compound & symmetry & case & method & remark & Voronoi spin population of the atom [electrons] \\
\hline
monoclinic hafnia & - & lanthanum–carbon complex (La(Hf)–C(O)), charge +2, spin 1/2, on the O site with 3 Hf at a mean 2.08 Å, about C1 symmetry, nucleus: Hf with 7 O at 2.04 to 2.26 Å and 1 C at 2.47 Å, 2.47 Å from the atom with the most spin & DD-PBE0 on HSE06 geometries & - & 0.034 \\
diamond cubic Si & Fd-3m & C on Si's site next to In on Si's site, charge 0, spin 1/2, about Cs symmetry, nucleus: Si with 3 Si at 2.32 to 2.34 Å and 1 In at 2.61 Å, with the most spin, mean of 2 alike & DD-PBE0 on HSE06 geometries & the cell is far too small for this state & 0.068 \\
HZO (HfZrO4) & Pc, monoclinic & scandium–gallium complex (Sc(Hf)–Ga(Hf)), polar orthorhombic phase, Hf and Zr in alternate (001) planes, charge -1, spin 1/2, about C1 symmetry, nucleus: Hf with 7 O at 2.03 to 2.26 Å, 3.75 Å from the atom with the most spin & PBEsol on HSE06 geometries & this charge is never the stable one & -0.001 \\
zinc-blende SiGe & F-43m & interstitial Mn, an ordered alloy, charge 0, spin 3/2, about C3v symmetry, nucleus: Ge with 4 Si at 2.38 to 2.40 Å, 4.9 Å from the atom with the most spin & r²SCAN on HSE06 geometries & the ground state is unsure & 0.018 \\
zinc blende silicon carbide & - & platinum-on-silicon substitution, 3C polytype, charge +1, spin 1/2, about C1 symmetry, nucleus: Si with 4 C at 1.88 to 1.90 Å, 3.15 Å from the atom with the most spin & PBEsol on HSE06 geometries & - & 0.013 \\
hafnon (hafnium orthosilicate) & - & yttrium–fluorine complex (Y(Hf)–F(O)), charge -1, spin 1/2, about Cs symmetry, nucleus: Y with 7 O at 2.20 to 2.37 Å and 1 F at 2.34 Å, part of the defect, 4.19 Å from the atom with the most spin & r²SCAN on HSE06 geometries & this charge is never the stable one & 0.000 \\
monoclinic zirconium dioxide & P21/c, monoclinic & yttrium–fluorine complex (Y(Zr)–F(O)), charge -1, spin 1/2, on the O site with 3 Zr at a mean 2.09 Å, about C1 symmetry, nucleus: Zr with 7 O at 2.08 to 2.26 Å, 3.24 Å from the atom with the most spin & r²SCAN on HSE06 geometries & - & 0.159 \\
diamond-cubic Ge & Fd-3m & Pt on Ge's site, at the measured lattice, charge -1, spin 1/2, about Cs symmetry, nucleus: Ge with 4 Ge at 2.44 to 2.46 Å, 3.87 Å from the atom with the most spin, mean of 2 alike & r²SCAN on HSE06 geometries & sensitive to the k-mesh & 0.022 \\